DFT results

Crystal	Symmetry	Case	Functional	Remark	Result
SnGe2Si3N8	R-3m	P substituting for N (next to 1 Ge and 3 Si), 1 in 16	HSE	-	substitution energy 3.1 eV
Ni3Cu	Pmm2	Au(Ni) (site 1 of 3), 1 of 24 replaced	r²SCAN	-	length of lattice vector a 2.484 Å; lattice constant b 4.083 Å; c-axis lattice parameter 4.332 Å; mean dopant–neighbour distance over the 12 closest atoms 2.567 Å; volume change per atom 2.272 %
(1 1 0) elpasolite Cs2NaFeCl6 surface	-	t_film = 14.5 Å	HISS	-	maximum atom-resolved spin moment 4.258 μB
(1 0 0) Ag2ClBr surface	Fmm2	t_film = 5.6 Å	r²SCAN	-	γ_surf 0.1 J m⁻²
IrCo	P-6m2	(11-20) surface, 4.0 Å film	LDA	doubtful: it includes the strain energy of another functional's geometry	γ_surf 3.2 J m⁻²
CoMnS3	P2_1/m	-	GGA-PBEsol	-	length of lattice vector a 5.833 Å; lattice constant b 3.264 Å; c-axis lattice parameter 7.787 Å; calculated density 4.852 g cm⁻³; average nearest-neighbor distance ⟨dNN⟩ 2.224 Å; β (conventional cell) 104.1 degrees
YbAuIn2	Cmcm	(001) surface, 3.8 Å film	GGA-PBEsol	-	work function φ 3.9 eV
Mg6In2N	P4/mmm	Sn(In), 1 of 8 replaced	PET-OMAD-S (machine-learned potential)	-	substitution energy -0.2 eV
Mg5Y	R32	neutral v(Mg) (next to 10 Mg and 2 Y), 24-atom supercell	r²SCAN	-	mean radial displacement of the defect's first coordination shell (positive outward) -0.007 Å; largest displacement magnitude among host-lattice atoms 0.162 Å
(1 0 0) LaCuO3 surface	Pbcm	t_film = 8.0 Å	HISS	doubtful: it includes the strain energy of another functional's geometry	γ_surf 0.9 J m⁻²
MgYPt2Si2	P-3m1	-	v2-sregTM	-	DOS within ~0.2 eV of EF 0.383 states/eV per atom
(11-20) Y4SnC2Bi surface	P-6m2	t_film = 5.4 Å	r²SCAN	-	DOS within ~0.2 eV of EF 0.564 states/eV per atom